DFT results

## BaCdPF in P4/nmm, #129, (001) biaxial strain, ε = +4.5%
MACE-MPA-0 (machine-learned potential) results
E(ε) − E(0): 21.23 meV per atom
average in-plane stress (tensile positive): 2.982 GPa

## Li6PAs in P-6m2, #187, (10-10) biaxial strain, ε = +3%
SCAN results
hole eff. mass (directional harmonic avg.): 0.508 m_e
E(ε) − E(0): 7.938 meV per atom
average in-plane stress (tensile positive): 2.666 GPa